DFT results

[r2SCAN meta-GGA] monoclinic Cu₂CdSnSTe₃ (Cm), Se substitutional on Te (SeTe) (site 2 of 2), 1 in every 12 substituted: substitutional energy = -0.35 eV
[r2SCAN meta-GGA] monoclinic Cs₂K₂OsO₄ (C2/m), (010)-oriented surface, d_slab = 6.4 Å: computed VBM–CBM gap = 0.68 eV
[optPBE-vdW] monoclinic HfTaS₂Se₂ (Cm), Bi substitutional on Se (BiSe) (next to 3 Ta), 1 in every 12 substituted (remark: doubtful: it includes the strain energy of another functional's geometry): substitutional energy = 2.04 eV
[HSE06 hybrid DFT] monoclinic Cd₄GeSe₆ (Cc), Li substitutional on Cd (LiCd) (site 2 of 4), 1 in every 16 substituted: computed widest DOS gap near the Fermi level EF = 1.737 eV, computed HOMO-LUMO gap = 0.000 eV [lab value: undoped Cd4GeSe6 (Cc): band gap 1.77 eV (single crystal, direct, photocurrent quantum yield spectra)]
[r2SCAN meta-GGA] tetragonal Ba₃In₂O₅Se (P4/mmm), neutral Ba vacancy (VBa) (12-fold site), 33 atoms per supercell, pure elements as reference: formation energy E_f = 8.07 eV
[AM05] tetragonal In₂Al₃Sb₅ (I4̄m2), (100)-oriented surface, d_slab = 8.9 Å: VBM depth below vacuum = 4.55 eV
[r2SCAN meta-GGA] CoNi3B4 (Pm): speed of sound (shear waves, polycrystal) = 4.165 km/s, Debye characteristic temperature from elastic data = 697.9 K
[HISS] tetragonal Pd₃NiCu₂ (P4/mmm), (110)-oriented surface, d_slab = 8.3 Å (remark: doubtful: it includes the strain energy of another functional's geometry): surface energy γ = 1.09 J m-2